r2SCAN+rVV10 predicts that CuZn(110) on WSi2(001) (molybdenum disilicide structure) has an ideal work of separation of 2.80 J/m2, a work of adhesion Wad (at most 2γ_metal) of 2.80 J/m2, a wetting angle θ of 43 deg and an interface distance d_int of 1.90 Å.

r2SCAN+rVV10 with HSE06 band edges predicts that the TmIn3(110)/YScO3(100) contact (remark: this method failed a lab check: a barrier's change between two metals on one substrate; 4f levels left out) has a barrier height ΦBn of 1.77 eV and a barrier height ΦBp of 4.53 eV.